Computed values

| compound | symmetry | theory | result |
|---|---|---|---|
| Ag2SnS2Cl2 | R-3m | r2SCAN | formation energy -0.47 eV per atom |
| monoclinic AlInO3(100) surface | C2/m | r2SCAN | valence band maximum below the vacuum level 6.90 eV |